Computed values

* monoclinic Ta2ZrCN2 (Pm, No. 6): GGA-PBE cell volume per atom 12.4 A^3/atom
* tetragonal LaNi2Si2 (I4/mmm, No. 139): rVV10 cell volume per atom 16.7 A^3/atom
* orthorhombic HgTe2I (Pmma, No. 51): PET-MAD-S 1.6 (machine-learned potential) cell volume per atom 34.8 A^3/atom
* trigonal GaBP2 (P3m1, No. 156), biaxially strained by +1.6% in the (0001) plane: PET-OMat-S (machine-learned potential) cell volume per atom 16.5 A^3/atom